{"compound": "Al(dmap)I2 adsorbed on Al/Cu-terminated θ-CuAl2(101)", "system": "dmap: 1-dimethylamino-2-propoxide", "method": "r2SCAN+rVV10//rev-vdW-DF2", "remark": "the same calculation in rev-vdW-DF2 missed its lab check; some starts fell apart, so it may be short-lived", "adsorption energy E_ads (negative = bound) [eV]": -1.70, "formation energy relative to Al(s), CH₄(g), H₂O(g), NH₃(g), HI(g) and H₂(g) [eV]": -0.58}
{"compound": "adsorbed BH₂I on Mo(111)", "method": "RPBE//rev-vdW-DF2", "remark": "the same calculation in rev-vdW-DF2 missed its lab check; some starts fell apart, so it may be short-lived", "adsorption energy E_ads (negative = bound) [eV]": -0.13, "E_form (ref. BH₃(g), HI(g), H₂(g)) [eV]": -0.80}
{"compound": "SiMe3Cl adsorbed on Si(100)-(2×1), with one Br on each dimer atom", "system": "adsorbed without dissociation, 0.85/nm²", "method": "r2SCAN+rVV10", "remark": "not checked against measurements", "adsorption energy (negative if bound) [eV]": -0.35}
{"compound": "cyclo[C(CH₂CH₃)(SiI₃)CHCHCHCH] adsorbate on Ni/Si-terminated NiSi(010), Miller indices for b < a < c", "method": "rev-vdW-DF2", "remark": "this method missed its lab check", "adsorption energy E_ads (negative = bound) [eV]": -2.17, "ΔE_form (ref. CH₄(g), SiH₄(g), HI(g), H₂(g)) [eV]": 2.83}
{"compound": "CO adsorbed on Ni-terminated δ-Ni2Si(100) (axes b < a < c) precovered with 5.7 CO per nm²", "system": "supercell area of 1.05 nm²", "method": "optB88-vdW//rev-vdW-DF2", "remark": "the same calculation in rev-vdW-DF2 missed its lab check on clean surfaces", "adsorption energy E_ads (negative = bound) [eV]": -1.49, "shift in adsorption energy vs. the clean surface (positive if weaker) [eV]": 0.30}
{"compound": "acetylacetone (enol) adsorbed on bare rutile GeO2(110)", "system": "adsorbed without dissociation, 0.93/nm²", "method": "r2SCAN+rVV10", "remark": "depends on the slab's thickness; at best metastable, as a reacted form is lower in r2SCAN+rVV10", "adsorption energy (negative if bound) [eV]": -1.88}
{"compound": "Al(N(CH3)2)3 adsorbed on Al-terminated RuAl(100) precovered with 1.9 Me-amd per nm²", "system": "1.61 nm² cell, Me-amd: N,N'-dimethylacetamidinate", "method": "optB88-vdW//rev-vdW-DF2", "remark": "the same calculation in rev-vdW-DF2 missed its lab check on clean surfaces", "adsorption energy E_ads (negative = bound) [eV]": -2.85, "shift in adsorption energy vs. the clean surface (positive if weaker) [eV]": 0.20}
{"compound": "H₂O(ad) on a Ru(101̄5) slab preloaded with 1.8 C5H4Et groups per nm²", "system": "supercell area of 1.69 nm²", "method": "r2SCAN+rVV10//rev-vdW-DF2", "remark": "the same calculation in rev-vdW-DF2 missed its lab check on clean surfaces", "adsorption energy E_ads (negative = bound) [eV]": -0.85}
{"compound": "CH3 adsorbed on Al-terminated γ-TiAl(110) precovered with 17.5 Al per nm²", "system": "supercell area of 1.37 nm²", "method": "rev-vdW-DF2", "remark": "this method missed its lab check on clean surfaces", "adsorption energy E_ads (negative = bound) [eV]": -2.17, "shift in adsorption energy vs. the clean surface (positive if weaker) [eV]": -0.30}
{"compound": "Cu(100) with adsorbed TaCl₅ and no other surface species or termination layer", "system": "adsorbed without dissociation, 0.99/nm²", "method": "r2SCAN+rVV10", "remark": "this method missed its lab check", "adsorption energy (negative if bound) [eV]": -2.21}
{"compound": "Co/Si-terminated CoSi₂(110) with adsorbed SiHF₃", "method": "r2SCAN+rVV10//rev-vdW-DF2", "remark": "the same calculation in rev-vdW-DF2 missed its lab check", "adsorption energy E_ads (negative = bound) [eV]": -0.29, "E_form (ref. HF(g), SiH₄(g), H₂(g)) [eV]": -4.44}
{"compound": "SiH₂I₂ on the clean rutile TiO₂(110) surface", "system": "adsorbed without dissociation, 0.87/nm²", "method": "HSE06-D3//r2SCAN+rVV10", "remark": "not checked against measurements; depends on the slab's thickness; at best metastable, as a reacted form is lower in r2SCAN+rVV10", "adsorption energy (negative if bound) [eV]": -1.27}